First-principles data

Within r2SCAN meta-GGA, ordered ScOBr0.5Cl0.5 (space group Pmm2) is found to have a band edge's slope at 300 K (conduction edge at a fixed lattice) of -0.30 meV/K, a band edge's zero point shift (conduction edge at a fixed lattice) of -250 meV and a band edge's shift at 300 K (conduction edge at a fixed lattice) of -293 meV. Within r2SCAN meta-GGA, ordered Mg0.125Zn0.875Se (space group F-43m) is found to have a band edge's slope at 300 K (conduction edge at a fixed lattice) of -0.16 meV/K, a band edge's zero point shift (conduction edge at a fixed lattice) of -29 meV and a band edge's shift at 300 K (conduction edge at a fixed lattice) of -66 meV.